DFT results

Task: estimate the ωB97X-D3(BJ) result for gaseous Al(nBu)Cl2 (name: butyldichloroaluminium).
Answer: ZPE correction 3.443 eV

Q: What does DFT (r2SCAN) give for an O atom (bonded to 3 Ga; to 4 Ga without the defect; 3.29 Å from the defect) at an O vacancy (charge +2; the missing O was bonded to 1 Ga and 2 Zn; nearest metals Ga at 1.8 Å, Zn at 2.1 Å, Zn at 2.2 Å, Ga at 3.2 Å and Zn at 3.5 Å) in amorphous Ga-Zn oxide (Ga:Zn = 1:1) (remark: not checked against measurements; a learned potential made the glass; without the cell's charged background, about 0.2 eV higher per unit of positive charge; with the core hole its sign may differ)?
A: The initial-state O 1s core-level shift (CLS) from the mean O binding energy in the defect-free film is 0.27 eV and the initial-state chemical shift of the O 1s XPS binding energy from the same atom's defect-free value is -0.24 eV.

Task: estimate the PBE0-D3(BJ) on r²SCAN+rVV10 geometries result for the reaction Si-O + H2O → Si-OH + H-O of one molecule with one Si-O bond in Si4O5N2 (amorphous) (single site chosen for a low-energy transition state: bond length 1.65 Å, Si under attack with 2 O and 2 N neighbors, departing O with 2 Si neighbors and a bond angle of 91°) (remark: the same calculation in r2SCAN+rVV10 missed its lab check on reaction energies; a learned potential made the glass).
Answer: overall reaction energy from the free gas molecule and guest-free glass to the product (negative if downhill) -1.16 eV

Task: estimate the r²SCAN+rVV10 result for a single Cu adatom on Si(111), with one Cl on each top Si atom (remark: may depend on the cell and k-mesh).
Answer: shortest adatom–Cl bond length at the saddle point of the hop with the lowest activation energy 2.25 Å, height above the topmost atom of the clean surface at the saddle point of the lowest-barrier hop -0.68 Å and absolute Hirshfeld spin moment of the adatom at the saddle point of the easiest hop 0.00 Bohr magnetons

Q: What does transition-state theory on optB88-vdW//r²SCAN+rVV10 (no better than guessing on published processes) give for the initial uptake of MoCl5 after the inhibitor 1-hexyne (100 Pa; a layer with a one-molecule gap in each cell wherever it stays) on bare Mo(110) versus amorphous SiO2 with 4.1 OH per nm² (precursor at 10 Pa) (remark: r2SCAN+rVV10 missed its lab check on sticking probabilities; first steps on ideal surfaces, not a film's selectivity; one patch of a glass that a learned potential made; the limits are for a further step that takes 1 s or no time; the slab has a lower form; this approach missed its lab check on selectivity; uptake on Mo(110) is rough; uptake on SiO2 may be too low)?
A: The lower limit of the common logarithm of the Mo(110)-to-SiO2 uptake-rate ratio at 250 °C is -2.3, the lower limit of the common logarithm of the Mo(110)-to-SiO2 uptake-rate ratio at 400 °C is -5.4, the lower limit of the common logarithm of the Mo(110)-to-SiO2 uptake-rate ratio at 550 °C is -7.1, the upper bound on log10 of the uptake-rate ratio, Mo(110) to SiO2, at 250 °C is -0.4, the upper bound on log10 of the uptake-rate ratio, Mo(110) to SiO2, at 400 °C is -0.8 and the upper bound on log10 of the uptake-rate ratio, Mo(110) to SiO2, at 550 °C is -0.9.

Q: What does DFT (r2SCAN) give for an O atom (bonded to 1 In and 2 Ga; 3.17 Å from the defect) at an O vacancy (charge +2; the missing O was bonded to 1 In, 1 Ga and 2 Zn; nearest metals In at 2.2 Å, Ga at 2.4 Å, Zn at 2.4 Å, Zn at 2.5 Å and In at 3.6 Å) in InGaZnO4 (amorphous, quench rate = 270 K/ps) (remark: not checked against measurements; a learned potential made the glass; without the cell's charged background, about 0.2 eV higher per unit of positive charge; with the core hole its sign may differ)?
A: The initial-state O 1s core-level shift (CLS) from the mean O binding energy in the defect-free film is 0.95 eV and the initial-state chemical shift of the O 1s XPS binding energy from the same atom's defect-free value is 0.34 eV.

Q: What does r²SCAN+rVV10 give for Co(CO)3(NO) adsorbed on bare Rh(111) (coverage 1.01 per nm², reacted: split into CoC2NO3 (on Rh) and CO (on Rh), 1 Co-C bond opened) (remark: this method missed its lab check; other products may be lower)?
A: The reactive adsorption energy E_ads vs. gas-phase adsorbate (more negative = stronger binding) is -4.19 eV.

Q: What does HSE06+rVV10 on r²SCAN+rVV10 geometries give for single Pd atom on freestanding pristine monolayer 1H-MoS2 (remark: not checked against measurements; the top is a crossing of two electronic states; assumes that the spin changes freely)?
A: The permeation barrier across the sheet, referenced to the landing site is 5.32 eV.